With r2SCAN with semicore states, we obtain for a Ga atom (bonded to 4 O at 1.82 to 1.85 Å) in amorphous multicomponent oxide with In, Ga and Zn cations in a mole ratio of 1:4:1 (defect-free, melt-quenched sample 1) (remark: such values missed their lab check; a learned potential made the glass) a ⁷¹Ga quadrupole coupling C_Q (eQV_zz/h) of 21.5 MHz. With optB88-vdW//rev-vdW-DF2, we obtain for atomic F adsorbed on Ru(0001) precovered with 9.8 NH per nm² (1.02 nm² cell) (remark: the same calculation in rev-vdW-DF2 missed its lab check on clean surfaces; the layer rearranges into a higher form than its reference, and a lower one may exist) a binding energy to the surface (negative if bound) of -4.26 eV and an adsorption energy difference from the bare surface (positive if weaker) of -0.01 eV. With PBEsol, we obtain for the band of the bend of OH bonded to Si (the 3rd highest in wavenumber of 3 such; one mode per cell) at the reacting site after the step O-H* + SiMe2(NMe2)2 → O-SiMe(NMe2)2* + CH4 on α-cristobalite SiO2(101) surface with 4.9 single silanol groups per nm² (cell area 1.6 nm²) (remark: such values missed their lab check in r2SCAN+rVV10; the product may have lower forms; less sure, as it couples to atoms that were held) a harmonic normal-mode frequency of 908 cm^-1. Calculations on Pca2₁ HfO2 with 6.25% Bi on cation sites, compensated by vacancies on 1.56% of O sites (no applied stress, Hf30Bi2O63 quasirandom supercell (one configuration), homogeneous reversal via polar-spacer layer interchange) with r2SCAN+rVV10 yield a V_TS per cation of 35.52 Å^3 and a calculated electronic band gap (at the transition state) of 3.16 eV. Calculations on Tc_{Zr} in monoclinic zirconia in P21/c (lowest-energy configuration for each charge state) with DD-r2SCAN (remark: the supercell may bias an open shell's anisotropy; not checked against measurements) yield a strain derivative of the defect formation energy, dE_f/dε, for biaxial tension in the (001) plane, q = +1, E_F at the VBM of 125 meV/% and a rate of change of formation energy with axial tensile strain, stress applied along [100] only, charge +1, electron chemical potential at the valence band maximum of 65 meV/%. With LDA, we obtain for wurtzite GaN with In on 16.7% of the cation sites ((0001) film at +3% biaxial strain, one quasi-random Ga40In8N48 cell) (remark: not checked against measurements) an ε_⊥(0) relative to c at fixed strain of 11.43 and a low-frequency dielectric constant for E ∥ c, clamped cell of 11.96. Calculations on an isolated pair of neutral Ni and Ba atoms (lowest electronic state found, classical scattering by the repulsive part of the potential, by centre-of-mass energy) with scalar-relativistic LDA (remark: not checked against measurements) yield a MTCS at 100 eV of 4.11 Å², a MTCS at 300 eV of 2.71 Å², a MTCS at 1000 eV of 1.56 Å² and a MTCS at 3000 eV of 0.828 Å². Calculations on the I_1 stacking fault on (0001) in CdS (cadmium sulfide) in P63mc with r²SCAN yield an excess volume per unit fault area, ΔV/A of 0.006 angstrom and an electron potential-energy step across the fault, towards the cation face of -0.041 eV. With PBEsol ΔSCF on r2SCAN+rVV10 geometries, we obtain for an In atom (bonded to 3 Cl, and to 2 O of the surface) of intact adsorbed InCl3 on bare a-InGaZnO4 (adsorbed at a surface density of 0.86 × 10¹⁴ per cm²) (remark: its lab check passed, but had no case like this; one small patch, and a learned potential made the glass; its calibration, in a metal, may not carry over) an E_B(In 3d5/2) (adsorbate-free surface E_vac = 0, calibrated to one experimental line) of 451.00 eV. Calculations on AlCl2I(ads) on Al-terminated CuAl2(001), θ phase with rev-vdW-DF2 yield a minimum Al-Al bond length between adsorbate and surface of 2.55 angstrom, a shortest Cl–Al bond length between adsorbate and surface of 2.41 angstrom, a shortest I–Al bond length between adsorbate and surface of 2.80 angstrom, a d_max(Al-Cl) within the adsorbate of 2.33 angstrom and an Al-I bond length of the adsorbed species of 2.74 angstrom. Calculations on the BH2F/Mo(321) adsorption system with r2SCAN+rVV10//rev-vdW-DF2 (remark: the same calculation in rev-vdW-DF2 missed its lab check on binding energies) yield a harmonic free energy of adsorption at 10 Pa and 200 °C of -1.03 eV, a harmonic free energy of adsorption at 10 Pa and 300 °C of -0.78 eV and a harmonic free energy of adsorption at 10 Pa and 400 °C of -0.53 eV. With HSE06, we obtain for Ta_{i} in polar orthorhombic hafnium oxide in Pca21 (remark: a lower state may be missing; a further charge may be stable; this method missed its lab check) a max. stable charge state q of 5 e and a lowest value of q among the stable charge states of -1 e. With rev-vdW-DF2, we obtain for the reaction RhCp(CO)2* + O* → Rh(cyclo[CCHCHCHCH])(CO)2* + OH* on Rh(111) (remark: this method missed its lab check) an activation energy relative to the separately adsorbed reactants of 1.08 eV. With CCSD(T)//ωB97X-D3(BJ), we obtain for the gas-phase reaction WF6 + Si(NH2)4 → W(NH2)F5 + SiF(NH2)3 (second reactant: a molecular model of an amino group; surface modeled: silicon nitride) (remark: not checked against measurements) an enthalpy change from reactants to products at 298 K of -57.2 kJ/mol. Calculations on the etch step (*Si)2(*SiCl)GeCl + HCl(g) → (*Si)2GeCl2 + *SiHCl (HCl breaking the Ge-Si dimer bond) on Si0.5Ge0.5(100)-(2×1) with one Cl per dimer atom (four-coordinate germanium site, initial bond distances 2.16 Å to chlorine and 2.40, 2.41 and 2.46 Å to silicon, 1.22 nm² cell) with transition-state theory on r2SCAN+rVV10 (remark: this method missed its lab check on barriers; one random arrangement of the alloy) yield a log10 of the rate per empty site in s⁻¹ for gas-phase reactant at 1 Torr crossing the barrier at 25 °C of -22.3, a log10 of the rate per empty site in s⁻¹ for gas-phase reactant at 1 Torr crossing the barrier at 250 °C of -11.6, a log10 of the rate per empty site in s⁻¹ for gas-phase reactant at 1 Torr crossing the barrier at 600 °C of -5.8 and a log10 k (k in s⁻¹) at 25 °C, starting from the adsorbed state of -15.7. Calculations on anatase TiO2 with 1 Al for Ti and 1 F for O in 16 formula units (lowest arrangement found, stress-free, space group Pm) with DD-PBE0 on r2SCAN+rVV10 geometries (remark: not checked against measurements) yield a calculated electronic band gap of 3.61 eV. Calculations on Ni/Cu(111) (single adatom) with RPBE (remark: the same calculation in r2SCAN+rVV10 missed its lab check on metal adatoms) yield an adatom adsorption energy, E_ads = E(slab+atom) − E(slab) − E(atom) of -2.583 eV. With PBEsol ΔSCF on r2SCAN geometries, we obtain for H_{i} in bixbyite indium oxide in Ia-3 (charge +1, atom: In with 6 O at 2.08 to 2.68 Å, 3.7 Å from the defect) (remark: such values missed their lab check, which had only other elements) a ΔE_B(In 3d) relative to the same site in the perfect lattice of 0.61 eV and a ΔE_B(In 3d) relative to the perfect-crystal In site average of 0.62 eV. Calculations on an O vacancy with added 2 H near the interface of orthorhombic Hf0.5Zr0.5O2(100) on amorphous SiO2 (orthorhombic Hf0.5Zr0.5O2 side, distance to interface 1 = 0.3 Å) with HSE06 (remark: one site in one model) yield a total spin magnetisation in charge state +1 of 1 μB and a largest atomic Hirshfeld spin population, on Zr, charge state +1 of 0.70 μB. Calculations on a single GeSe sheet adopting the SnS crystal structure (at +2% strain along the zigzag axis with the other axis held, in a form with no polar shift, on the polar form's lattice) with r2SCAN+rVV10 (remark: not checked against measurements) yield an energy measured from that of the polar phase of 544.44 meV per 4-atom cell. Calculations on gaseous Ti(SiMe3)Cl3⁻ (doublet, anion of: trichloro(trimethylsilyl)titanium) with ωB97X-D3(BJ) yield a Hirshfeld charge on Ti of 0.21 e, a Hirshfeld charge on the trimethylsilyl ligand of -0.29 e, a lowest Hirshfeld (stockholder) charge at any one chlorine centre of -0.33 e, a maximum Hirshfeld partial charge among the Cl atoms of -0.28 e, a Hirshfeld spin population on the Ti atom of 0.92 and a Hirshfeld spin population on the trimethylsilyl ligand of 0.01. Calculations on the reaction Si-N + H2S → Si-SH + H-N of one molecule with one Si-N bond in Si3N4 with an amorphous structure (search over bonds of this kind, lowest result) with r2SCAN on r2SCAN+rVV10 geometries (remark: barely checked against measurements; a learned potential made the glass; probably about 0.2 eV too low, to judge by coupled cluster on molecules; the molecule may have easier ways to react) yield a saddle-point energy (isolated molecule + pristine glass taken as zero) of 3.72 eV. With transition-state theory on rev-vdW-DF2//r2SCAN+rVV10, we obtain for the etch step (*Si)3SiH + Br2(g) → (*Si)2SiHBr + *SiBr (Br2 breaking the Si-Si back bond) on Si(111), with one H on each top Si atom (1.15 nm² cell) (remark: r2SCAN+rVV10 missed its lab check on barriers; a lower path may exist) a log10 of the rate per empty site in s⁻¹ for gas-phase reactant at 1 Torr crossing the barrier at 25 °C of -7.9, a log10 of the rate per empty site in s⁻¹ for gas-phase reactant at 1 Torr crossing the barrier at 250 °C of -3.6, a log10 of the rate per empty site in s⁻¹ for gas-phase reactant at 1 Torr crossing the barrier at 600 °C of -1.2, a log10 k (k in s⁻¹) at 25 °C, starting from the adsorbed state of -2.4, a log10 k (k in s⁻¹) at 250 °C, starting from the adsorbed state of 4.0 and a log10 k (k in s⁻¹) at 600 °C, starting from the adsorbed state of 7.3. Calculations on a free-standing (110) film of 7 cation layers cut from zinc blende (F-43m) ZnO (clean slab, indexed to a 4.5 × 4.5 × 4.5 Å bulk cell) with r2SCAN+rVV10 (remark: not checked against measurements) yield a mean cation–anion bond length in cation layer 1 (numbered from the surface, average of the two faces) of 1.877 angstrom, a mean cation–anion bond length in cation layer 2 (numbered from the surface, average of the two faces) of 1.968 angstrom, a mean cation–anion bond length in cation layer 3 (numbered from the surface, average of the two faces) of 1.971 angstrom and a mean cation–anion bond length in cation layer 4 (numbered from the surface, average of the two faces) of 1.969 angstrom. With RPBE//rev-vdW-DF2, we obtain for Ir(111) slab with a HCOO adsorbate layer (surface cell area 1.03 nm²) an adlayer energy of formation normalized per adsorbate, 8.7 adsorbates per nm², reference gases H2O, CH4 and H2 of 2.54 eV and an adlayer energy of formation normalized per adsorbate, 9.7 adsorbates per nm², reference gases H2O, CH4 and H2 of 2.83 eV. Calculations on the gas-phase dissociation InH(NMe2)2 → In(NMe2)2 + H with ωB97M-V//ωB97X-D3(BJ) (remark: not checked against measurements) yield a bond dissociation energy at 0 K of 3.02 eV. Calculations on an O atom (bonded to 1 In and 2 Ga; 3.95 Å from the defect) at interstitial H (charge -1; as H on metal; nearest metals In at 1.9 Å, In at 1.9 Å, Ga at 2.7 Å, Ga at 2.8 Å and Ga at 3.3 Å) in amorphous InGaO_x (In/Ga = 1/2) with HSE06 on r2SCAN geometries (remark: such values missed their lab check; a learned potential made the glass; usually not the lowest form at this charge) yield a C_Q(¹⁷O) of 4.36 MHz. Calculations on a bilayer of α-In2Se3 (fourfold side down) on α-In2Se3 (fourfold side up) in AcBbA BcCaB stacking (at -1% biaxial strain, sites lettered from the bottom, anions in capitals) with rev-vdW-DF2 (remark: not checked against measurements; a layer's own planes slip at some shifts, so it may keep its form only by symmetry; sensitive to the choice of valence shells) yield a d_int (distance between the layers' facing atomic planes) of 3.048 angstrom. Calculations on anatase TiO2 with 2 Al for Ti and 1 O vacancy in 8 formula units (lowest arrangement found, (001) film at +2% biaxial strain, space group P-1) with PBEsol (remark: not checked against measurements) yield a strain energy E_strain relative to the zero-stress cell of 5.9 meV per formula unit and an average in-plane normal stress (positive in tension) of 0.8 GPa. With transition-state theory on r2SCAN+rVV10, we obtain for bis(ethylcyclopentadienyl)ruthenium adsorbed on bare a-Al2O3 (1.11 nm² surface unit cell, gas-phase pressure of 10 Pa) (remark: includes a rearrangement of the surface; one patch of a glass that a learned potential made) a log10(equilibrium coverage) of the molecularly adsorbed species at 250 °C, as a fraction of sites and with reactions neglected of -0.2. Calculations on an adlayer of SiCl on Si-terminated TiSi(210) (axes b < c < a) (0.97 nm² cell) with rev-vdW-DF2 (remark: not checked against measurements) yield an adlayer energy of formation normalized per adsorbate, 1.0 adsorbates per nm², reference gases SiH4, HCl and H2 of -1.21 eV and an adlayer energy of formation normalized per adsorbate, 12.3 adsorbates per nm², reference gases SiH4, HCl and H2 of -0.65 eV. Calculations on LiRuGa2 in Fm-3m with RPBE (remark: not checked against measurements) yield a ρ₀ × λ, isotropic constant electron mean free path of 8.93 ×10⁻¹⁶ Ω m².